Simulation summary

## Y2NiCrO6 (P21/c)
r2SCAN+U results
magnetization M: 0.00 μB per atom

## tetragonal Rh2TlAl (P4/mmm)
r²SCAN results
magnetization M: 0.00 μB per atom